DFT results

| formula | symmetry | theory | r.m.s. velocity on the Fermi surface [10⁵ m/s] | Drude plasma frequency for E ∥ a [eV] | ħω_p,b [eV] | Drude plasma frequency for E ∥ c [eV] |
|---|---|---|---|---|---|---|
| MnNi$_{7}$ | Fm$\bar{3}$m, No. 225 | DFT-r2SCAN | 4.20 | 6.35 | 6.35 | 6.35 |
| Heusler Ni$_{2}$TiGa | - | DFT-r2SCAN | 3.07 | 4.11 | 4.11 | 4.11 |
| Heusler Co$_{2}$HfSn | - | DFT-r2SCAN | 6.08 | 3.33 | 3.33 | 3.33 |
| WIr$_{2}$ | Cmcm, No. 63 | DFT-r2SCAN | 4.44 | 2.69 | 3.59 | 6.08 |
| SrCu2Al3 | Cmcm | DFT-r2SCAN | 5.95 | 2.21 | 3.64 | 3.41 |
| Co$_{3}$Ga$_{2}$ | P4/mmm, No. 123 | DFT-r2SCAN | 4.14 | 4.92 | 4.92 | 2.62 |
| VNi$_{15}$Al$_{4}$ | R$\bar{3}$m, No. 166 | DFT-r2SCAN | 2.00 | 2.64 | 2.64 | 2.22 |
| ScNiGe | Pnma, No. 62 | DFT-r2SCAN | 4.11 | 3.15 | 4.45 | 2.82 |